Computed values

[G0W0@r2SCAN (with r2SCAN's spin-orbit coupling added)] Pb2K2Ge2O7 (#147): computed lowest direct energy gap at the G0W0 level including spin–orbit interaction = 5.23 eV, computed Eg,dir − Eg (G0W0+SOC) = 0.23 eV
[r2SCAN+rVV10] CdGe2Te3 (Immm): E_form = -0.1 eV per atom